Calculated properties

* ferroelectric LiTaO3 (R3c), neutral Li vacancy, 40-atom cell: DFT-PBE M_tot per cell 1 μ_B, max. atomic spin moment ms 0.118 μ_B
* ordered Si₀.₅Ge₂.₅N₄ (Pm, #6), neutral nitrogen vacancy (site 4 of 8), 28-atom cell: DFT-PBE (remark: doubtful: the moment doesn't fit the electron count, so bands are partly filled on this k-mesh) M_tot per cell 0.562 μ_B, max. atomic spin moment ms 0.155 μ_B
* HfTi3O8 (Cm), Bi substituting for Ti (site 1 of 3), 1 in 9: DFT-PBEsol M_tot per cell 1 μ_B, max. atomic spin moment ms 0.103 μ_B
* 2H-SiC (P63mc), In substituting for Si, 1 in 18: DFT-PBE (remark: doubtful: the moment doesn't fit the electron count, so bands are partly filled on this k-mesh) M_tot per cell 0.791 μ_B, max. atomic spin moment ms 0.135 μ_B
* ordered Al₀.₂₅Ga₀.₇₅P (P4̄3m, #215), neutral aluminum antisite on the phosphorus site, 32-atom cell: DFT-PBEsol (remark: doubtful: the moment doesn't fit the electron count, so bands are partly filled on this k-mesh) M_tot per cell 0.887 μ_B, max. atomic spin moment ms 0.072 μ_B
* rutile titanium dioxide (P4₂/mnm, #136), neutral interstitial fluorine, 24-atom cell: RPBE M_tot per cell 1 μ_B, max. atomic spin moment ms 0.297 μ_B
* ordered Mg₀.₅Zn₀.₅O (R3̄m, #166), neutral zinc vacancy, under -3% of biaxial strain in the (0001) plane ({111} on the underlying cubic axes), 28-atom cell: RPBE (remark: doubtful: the moment doesn't fit the electron count, so bands are partly filled on this k-mesh) M_tot per cell 0.809 μ_B, max. atomic spin moment ms 0.039 μ_B
* SnSi3O8 (Immm), neutral Si vacancy (site 1 of 2), 48-atom cell: AM05 (remark: doubtful: the moment doesn't fit the electron count, so bands are partly filled on this k-mesh) M_tot per cell 3.052 μ_B, max. atomic spin moment ms 0.364 μ_B
* Mg₄HfZrO₈ (C2/m, #12), neutral hafnium antisite on the magnesium site (6-fold site), 28-atom cell: DFT-PBEsol (remark: doubtful: the moment doesn't fit the electron count, so bands are partly filled on this k-mesh) M_tot per cell 1.316 μ_B, max. atomic spin moment ms 0.267 μ_B
* Tl₂Ga₂SSe₃ (P3m1, #156), phosphorus atom occupying a selenium lattice site (site 2 of 3), 8.33% P: HSEsol (remark: doubtful) M_tot per cell 0.500 μ_B, max. atomic spin moment ms 0.082 μ_B
* VFeN₂ (P4̄m2, #115), chromium atom occupying a vanadium lattice site, 1 in 8: DFT-PBEsol (remark: doubtful) M_tot per cell 3.575 μ_B
* ordered WS₁.₅Se₀.₅ (P3m1, #156), nitrogen atom occupying a sulfur lattice site (site 2 of 3), 1 in 12: DFT-PBE (remark: doubtful) M_tot per cell 0.000 μ_B, max. atomic spin moment ms 0.000 μ_B
* GeAsSe, gallium atom occupying a germanium lattice site (site 2 of 2) in a sheet, 1 in 8: HSE03 (remark: doubtful) M_tot per cell 1 μ_B
* ReSTe (I-4m2), neutral S vacancy, 24-atom cell: DFT-PBEsol (remark: doubtful) M_tot per cell 0.233 μ_B, max. atomic spin moment ms 0.157 μ_B
* SnSi3CGe3 (Cm), Nb substituting for Sn, 1 in 4: DFT-PBE M_tot per cell 0.995 μ_B, max. atomic spin moment ms 0.626 μ_B
* ZrSiC2 (P63mc), Sc substituting for Zr, under +1% of biaxial strain in the (0001) plane (on the ordered crystal's own axes), 25% Sc: DFT-PBE M_tot per cell 0.960 μ_B, max. atomic spin moment ms 0.352 μ_B
* MoSeTe (P-6m2), Bi substituting for Te, 1 in 8: r²SCAN+rVV10 (remark: doubtful: the moment doesn't fit the electron count, so bands are partly filled on this k-mesh) M_tot per cell 0.750 μ_B, max. atomic spin moment ms 0.100 μ_B
* CuCrS2 (R3m), Te substituting for S (4-fold site), 1 in 14: revTPSS M_tot per cell 21 μ_B, max. atomic spin moment ms 2.892 μ_B
* ZnIn2GeO6 (R-3), neutral In-on-Ge antisite, 40-atom cell: DFT-PBE (remark: doubtful) M_tot per cell 0.397 μ_B, max. atomic spin moment ms 0.025 μ_B
* boron nitride (BN), oxygen atom occupying a nitrogen lattice site in a sheet, 1 in 16: r²SCAN+D3(BJ) M_tot per cell 1 μ_B, max. atomic spin moment ms 0.040 μ_B
* InAl₅N₆ (Cm, #8), neutral nitrogen vacancy (site 3 of 6), 36-atom cell: DFT-r2SCAN M_tot per cell 1 μ_B, max. atomic spin moment ms 0.099 μ_B
* ZnAl2O4 spinel (Fd-3m), Li substituting for Zn, 1 in 4: DFT-PBE (remark: doubtful: the moment doesn't fit the electron count, so bands are partly filled on this k-mesh) M_tot per cell 0.567 μ_B, max. atomic spin moment ms 0.030 μ_B
* ordered In₀.₅Al₀.₅N (Pmc2₁, #26), cadmium atom occupying an indium lattice site, under +0.8% of biaxial strain in the (001) plane (on the ordered crystal's own axes), 1 in 8: revPBE+D3(BJ) M_tot per cell 0.967 μ_B, max. atomic spin moment ms 0.234 μ_B
* InGa3N4 (P3m1), neutral N vacancy (site 1 of 4), 32-atom cell: DFT-PBE (remark: doubtful) M_tot per cell 0.171 μ_B, max. atomic spin moment ms 0.016 μ_B
* MnZnO2 (P1), neutral Zn vacancy (site 2 of 2), 32-atom cell: DFT-PBE (remark: doubtful: the moment doesn't fit the electron count, so bands are partly filled on this k-mesh) M_tot per cell 1.409 μ_B, max. atomic spin moment ms 3.756 μ_B
* In₂Ga₃AlN₆ (P3m1, #156), neutral indium vacancy (site 1 of 2), 36-atom cell: DFT-r2SCAN M_tot per cell 3 μ_B, max. atomic spin moment ms 0.578 μ_B
* elpasolite-type Cs₂AgInF₆, oxygen atom occupying a fluorine lattice site, 8.33% O: DFT-r2SCAN M_tot per cell 1 μ_B, max. atomic spin moment ms 0.415 μ_B
* ScGa2AlN4 (P3m1), neutral Ga vacancy (site 1 of 2), 32-atom cell: revPBE (remark: doubtful: the moment doesn't fit the electron count, so bands are partly filled on this k-mesh) M_tot per cell 0.807 μ_B, max. atomic spin moment ms 0.519 μ_B
* ScAlSe₃ (P3m1, #156), tin atom occupying an aluminum lattice site, 1 in 7: r²SCAN+D3(BJ) M_tot per cell 0.997 μ_B, max. atomic spin moment ms 0.172 μ_B
* InGa₂AlO₆ (R3, #146), neutral indium vacancy, 40-atom cell: DFT-PBEsol M_tot per cell 2.999 μ_B, max. atomic spin moment ms 0.390 μ_B
* Cd3Zn2S3Se2 (Cm), neutral Cd vacancy (site 1 of 3), 30-atom cell: DFT-PBE (remark: doubtful: the moment doesn't fit the electron count, so bands are partly filled on this k-mesh) M_tot per cell 0.679 μ_B, max. atomic spin moment ms 0.157 μ_B
* InGa₃Se₃S (P3m1, #156), arsenic atom occupying a selenium lattice site (site 1 of 3), 1 in 12: DFT-HSE06 (remark: doubtful) M_tot per cell 0.500 μ_B, max. atomic spin moment ms 0.121 μ_B